r2SCAN gives Ni₄Pt₄FeMn (P2/m) (remark: not the ground state) an avg. distance from Fe to its 12 NNs of 2.566 Å and an avg. distance from Mn to its 12 NNs of 2.592 Å.